Crystal  Symmetry  System  Method  Remark  Result
hcp Al  P63/mmc  -  DFT-PBE  -  DOS within ~0.4 eV of E<sub>F</sub> 0.408 states/eV per atom
half-Heusler BiCuMg  -  -  DFT-PBEsol  -  DOS within ~0.4 eV of E<sub>F</sub> 0.180 states/eV per atom
HfN<sub>2</sub>Zr  P-6m2, no. 187  -  DFT-r2SCAN  -  DOS within ~0.4 eV of E<sub>F</sub> 0.249 states/eV per atom
As<sub>2</sub>Hf<sub>3</sub>S<sub>3</sub>  P-62m, no. 189  neutral As on the S site (AsS), supercell of 24 atoms  DFT-PBEsol  -  DOS within ~0.4 eV of E<sub>F</sub> 0.240 states/eV per atom
AgLi<sub>3</sub>  Fm-3m, no. 225  -  DFT-r2SCAN  -  DOS within ~0.4 eV of E<sub>F</sub> 0.343 states/eV per atom
Co3NiSi8  I4/mmm  neutral Ni interstitial, 24-atom cell  DFT-PBE  -  DOS within ~0.4 eV of E<sub>F</sub> 0.226 states/eV per atom
CuP<sub>3</sub>Si<sub>2</sub>  P3m1, no. 156  neutral Cu-site vacancy (VCu), supercell of 24 atoms  DFT-PBE  -  DOS within ~0.4 eV of E<sub>F</sub> 0.367 states/eV per atom
Cu<sub>2</sub>LaSn<sub>2</sub>  P4/nmm, no. 129  Sb dopant on a Sn site (SbSn) (5-fold site), doped with 25% antimony  DFT-r2SCAN  -  DOS within ~0.4 eV of E<sub>F</sub> 0.284 states/eV per atom
TaWSe2Te2  P3m1  -  r²SCAN+D3(BJ)  doubtful: the average over energy may be far from the value at the Fermi level itself, and can even change the other way  DOS within ~0.4 eV of E<sub>F</sub> 0.386 states/eV per atom
GeSn  Pm, no. 6  P dopant on a Ge site (PGe) (next to 2 Ge and 2 Sn), doped with 25% phosphorus  DFT (LDA)  -  DOS within ~0.4 eV of E<sub>F</sub> 0.191 states/eV per atom
titanium monosulfide  P-6m2, no. 187  -  DFT-PBE  -  DOS within ~0.4 eV of E<sub>F</sub> 0.348 states/eV per atom
NbVN2  Pmm2  -  DFT-PBE  -  DOS within ~0.4 eV of E<sub>F</sub> 0.179 states/eV per atom
MgO<sub>6</sub>ReSr<sub>2</sub>  Fm-3m, no. 225  F dopant on an O site (FO), site fraction 1/24  DFT-r2SCAN  -  DOS within ~0.4 eV of E<sub>F</sub> 0.284 states/eV per atom; spin polarization near the Fermi level 95.29 %; net spin magnetic moment per cell 5 μ_B; largest single-site spin moment (m<sub>max</sub>) 0.663 μ_B
Si2CGe  P-4m2  B substituting for C, 25% B  GFN1-xTB (tight binding)  -  DOS within ~0.4 eV of E<sub>F</sub> 0.286 states/eV per atom
C<sub>2</sub>GeSi<sub>3</sub>  P2<sub>1</sub>, no. 4  Bi dopant on a Ge site (BiGe), site fraction 1/4  DFT (LDA)  -  DOS within ~0.4 eV of E<sub>F</sub> 0.140 states/eV per atom
AsGa<sub>2</sub>N  R3m, no. 160  -  DFT-PBE  -  DOS within ~0.4 eV of E<sub>F</sub> 0.193 states/eV per atom